DFT results

| compound | symmetry | system | method | ΔEf(q = 0) with the Fermi energy at the VBM [eV] | ΔEf(q = -1) with the Fermi energy at the VBM [eV] |
|---|---|---|---|---|---|
| Bi₄Cu₃La₃ | #220 | substitutional Mg on the La site (Mg_La), at the allowed chemical potentials that minimize its formation energy | r2SCAN+rVV10 with HSE06 band edges | 1.27 | 1.28 |